compound & system & functional & remark & harmonic vibrational frequency (intensity-weighted average) [cm⁻¹] \\
\hline
(101)-oriented alpha-cristobalite SiO$_{2}$ with 4.9 Q3 Si-OH surface sites per nm² & band of the Si-O stretch of OH bonded to Si (mixed with the motion of the slab's own bonds; the higher in wavenumber of 2 such; 2 modes per cell) at the reacting site after the step O-SiMe3* + AlMe3 → O-AlMe2* + SiMe4 (earlier: SiMe3(NMe2) binds at O-H and loses NMe2 as HNMe2), cell covering 1.6 square nanometres & rev-vdW-DF2 & such values missed their lab check in r2SCAN+rVV10; the product may have lower forms & 951 \\